Simulation summary

A neutral Sb antisite on the As site (site 2 of 2) in Ga2AsSb (space group Pmm2, orthorhombic) (24-atom cell, from the pure elements) was studied in DFT-PBE, where its defect formation energy equals 0.43 eV.